DFT results

Formula; Space group; Theory; Result
EuCoOS; P63mc; DFT-r2SCAN; "site-resolved magnetic moment (Eu) 6.42 Bohr magnetons; site-resolved magnetic moment (Co) -2.12 Bohr magnetons; site-resolved magnetic moment (O) -0.19 Bohr magnetons; site-resolved magnetic moment (S) -0.14 Bohr magnetons"
Cs2KGdI6; Fm-3m; r²SCAN+rVV10; site-resolved magnetic moment (Gd) 7.00 Bohr magnetons